Simulation summary

DD-PBE0 on HSE06 geometries run on MgO (space group Fm3̄m), magnesium-site gallium adjacent to magnesium-site scandium, charge -1, spin 1/2, about C2v symmetry, nucleus: O with 5 Mg at 2.03 to 2.13 Å and 1 Sc at 2.20 Å, 2.2 Å from the atom with the most spin, mean of 2 alike (remark: the sign means little, as η is near 1) finished: quadrupole coupling eQVzz/h of ¹⁷O = -0.77 MHz
r2SCAN+rVV10 run on α-cristobalite SiO₂(101) with a single-silanol density of 4.9 nm⁻², band of the skeletal bend at C bonded to three C and Ru (mixed with the C-C stretch of CH3 bonded to C; the highest in wavenumber of 4 such; one mode per cell) at the reacting site after the step O-H* + Ru(EtCp)(dmpd) → O-Ru(dmpd)* + EtCpH (dmpd = 2,4-dimethylpentadienyl), lateral cell size 1.6 nm² (remark: such values missed their lab check in r2SCAN+rVV10; the product may have lower forms) finished: harmonic wavenumber = 874 cm-1
RPBE on r2SCAN geometries run on Mo₂C (space group Pbcn), palladium interstitial defect (remark: not checked against measurements) finished: solution energy (against bulk Pd) = 5.29 eV
r2SCAN+rVV10 on rescaled rev-vdW-DF2 geometries run on Pd substituted for one Si atom 5.1 Å below the Si-terminated C49-TiSi₂(021) surface, axes a < c < b (remark: the same calculation in rev-vdW-DF2 missed its lab check on pure metals; the real surface would probably be partly covered by its own adatoms) finished: substitution energy (Pd taken from solid Pd, Si returned to solid Si) = 0.10 eV
DFT (PBEsol) run on a single Au adatom at an A step (with a square microfacet) of Mg(0001) (remark: the adatom is metastable, as it's lower once it enters or rearranges the surface) finished: energy at the step's foot relative to the terrace = -0.924 eV
DFT (PBEsol) run on orthorhombic Pca2_1 Hf₀.₅Zr₀.₅O₂:Mg (3.12% of cation sites) with compensating vacancies on 1.56% and additional uncompensated vacancies on 1.56% of the O sites, 0 GPa, Zr₁₆Hf₁₅MgO₆₂ quasirandom supercell, single configuration (remark: not checked against measurements) finished: mean static permittivity (at fixed strain) = 25.2, mean optical permittivity = 5.46, static permittivity along the long axis a (at fixed strain) = 21.9, static permittivity along b (at fixed strain) = 27.3, static permittivity along the polar axis c (at fixed strain) = 26.2
RPBE//rev-vdW-DF2 run on surface reaction HCOOH* → COOH* + H* on the (211) face of iridium at an initial methylcyclopentadienyl (MeCp) coverage of 1.6 nm⁻², simulation cell of 1.82 nm² in the surface plane (remark: the clean surface's cell may differ in width; the clean surface's value is doubtful) finished: energy of the transition state less that on the clean surface, both relative to the gas = 0.13 eV
HSE06 on r2SCAN geometries run on GaN (space group P6₃mc), interstitial Na at the threading mixed (a+c) dislocation, slip vector 1/3⟨11-23⟩, slip plane (11̄00), line sense [0001], minimum-energy core found, single defect in a cell 10.4 Å long along the line (remark: the same calculation in r2SCAN missed its lab check in Si; the core shifts or is rebuilt, so it depends on the defects' spacing; may not be converged with the cell's size) finished: binding energy to the dislocation (positive if they attract, charge +1) = 3.05 eV
r2SCAN meta-GGA run on amorphous gallium-zinc oxide (5:1 Ga:Zn), O atom (bonded to 2 Ga and 1 Zn at 1.83 to 2.00 Å) (the lower in coupling of 2 such), melt-quench model no. 5, without defects (remark: such values missed their lab check; a learned potential made the glass) finished: quadrupole coupling C_Q of ¹⁷O = -5.32 MHz, field-gradient asymmetry η = 0.85
rev-vdW-DF2 run on Al(CH₃)₂I at Al-terminated ZrAl₃(110) (D0₂₃ phase) (remark: this method missed its lab check; some starts fell apart, so it may be short-lived) finished: adsorption energy (negative if bound) = -1.48 eV, formation energy (against Al(s), CH4(g), HI(g) and H2(g)) = -1.21 eV
DD-PBE0 on HSE06 geometries run on diamond cubic Si (space group Fd-3m), Se on Si's site next to Se on Si's site, charge +1, spin 1/2, about D3d symmetry, nucleus: Si with 4 Si at 2.35 to 2.36 Å, 4.41 Å from the atom with the most spin, mean of 6 alike (remark: probably depends on the cell's size; sensitive to the k-mesh) finished: net spin on the atom (in its Voronoi cell) = 0.002 electrons
optB88-vdW//rev-vdW-DF2 run on decomposition of MoF₆* to MoF₅* + F* over silicon-terminated Mo₃Si(110) with preadsorbed molybdenum (17.7 atoms/nm²), simulation cell of 1.35 nm² in the surface plane (remark: the same calculation in rev-vdW-DF2 missed its lab check on clean surfaces' barriers; it may split as it lands; no saddle, as the path falls straight to the products) finished: energy of the proposed path's top above the adsorbed reactant = 0.02 eV
HSE06 hybrid DFT run on monoclinic HfO2 (space group P21/c), Sc on Hf's site next to interstitial Cu, charge +1, spin 1/2, about C1 symmetry finished: net spin on all the Cu atoms = 0.65 electrons, net spin on all the Hf atoms = 0.00 electrons, net spin on all the O atoms = 0.36 electrons, net spin on all the Sc atoms = -0.01 electrons
TASK on r2SCAN geometries run on InGaZnO4 (R3m) with Pb on 11.1% of the In sites (1.4×10²¹ cm⁻³), crystal with Ga and Zn in separate layers, periodic array of neutral dopants, at the undoped r2SCAN lattice, no spin-orbit coupling (remark: not checked against measurements) finished: shift of the valence band edge on doping (aligned at the host's cores) = 0.008 eV, spectral weight kept by the valence band edge = 99 %, share of the valence band edge on Pb = 0.0 %, spin splitting of the valence band edge (minority minus majority) = 0.007 eV
transition-state theory on RPBE//r2SCAN+rVV10 run on bixbyite In₂O₃(111) ALD starting surface with 3.4 bridging hydroxyls (OH) per nm², reaction O-GaEt2* + H2O → O-GaEt(OH)* + C2H6 (co-reactant's ligand exchange; following O-H* + GaEt3 → O-GaEt2* + C2H6; the grafted Ga is bonded to one O and one OH of the surface), 1.78 nm² slab cell (remark: r2SCAN+rVV10 missed its lab check on barriers; a higher saddle may lie on the way; the barrier may be largely the molecule's release from another site) finished: log10 of the rate constant of crossing the barrier in s⁻¹ (from the adsorbed state, 400 °C) = 5.5
LAK on r2SCAN geometries run on amorphous indium-zinc oxide (5:1 In:Zn), O atom (bonded to 3 In and 1 Zn; 3.17 Å from the defect) at interstitial H (charge -1; as H on metal; nearest metals In at 1.9 Å, In at 1.9 Å, In at 3.2 Å, In at 3.2 Å and In at 3.5 Å) (remark: such values missed their lab check; a learned potential made the glass; usually not the lowest form at this charge; includes a lasting rearrangement of the glass) finished: quadrupole coupling C_Q of ¹⁷O = -1.57 MHz